{"formula": "substitutional nitrogen impurity (N_O) in amorphous InGaZnO₄ prepared by melt quenching at 3 K/ps", "case": "original site bonds O–Ga 1.87 Å, O–Zn 2.06 Å, O–In 2.12 Å, E_F = E_CBM, chemical potentials from ½N₂ and ½O₂", "xc": "HISS", "remark": "a learned potential made the glass; not checked against measurements, and a related check on crystals missed; a single hole may be bound too weakly; one site in one model", "formation energy (charge 0) [eV]": 4.59}
{"formula": "(101)-oriented α-cristobalite SiO₂ with 4.9 single surface silanol groups per square nanometer", "case": "etch step (*O)3ZrF + HCl(g) → (*O)2ZrClF···*OH (HCl adding across the Zr-O back bond; Zr in place of the reacting Si atom), 1.63 nm² surface cell", "xc": "rev-vdW-DF2//r2SCAN+rVV10", "remark": "not checked against measurements; a lower adsorbed state, with the proton already passed, may exist", "adsorption energy before reaction (negative if bound) [eV]": -0.42}
{"formula": "reaction Ru(dmpd)2* → Ru(CH3C(CH)CHC(CH2)CH3)(dmpd)* + H* on Ru(0001)", "case": "dmpd: 2,4-dimethylpentadienyl", "xc": "r2SCAN+rVV10//rev-vdW-DF2", "remark": "the same calculation in rev-vdW-DF2 missed its lab check; the barrier may be too low, as DFT didn't follow the whole path; no saddle, as the path falls straight to the products; the top lies below the separated reactants or products", "energy of the proposed path's top above the adsorbed reactant [eV]": -0.09, "energy of the proposed path's top relative to the gas-phase reactant [eV]": -1.63}
{"formula": "monoclinic HfO₂", "sg": "P2₁/c, no. 14", "case": "Sn atom occupying a Hf lattice site neighboring H at an interstitial site, C1 geometry, q = +1", "xc": "r2SCAN", "bond length H-O (at the defect) [Å]": 0.978, "distance H···O (to the nearest acceptor that the defect's H faces) [Å]": 1.983, "net spin moment [μB]": 0}
{"formula": "H/Si(111) at a coverage of one H on every top-layer Si atom", "case": "etch step (*Si)SiH(OH)2 + HF(g) → *SiH + SiHF(OH)2(g) (HF breaking the last Si-Si back bond), 1.15 nm² surface cell", "xc": "RPBE//r2SCAN+rVV10", "remark": "r2SCAN+rVV10 missed its lab check on barriers", "activation barrier (from the adsorbed state) [eV]": 1.57, "transition-state energy (relative to the separated reactants) [eV]": 1.36, "reverse barrier (from the adsorbed products) [eV]": 2.78}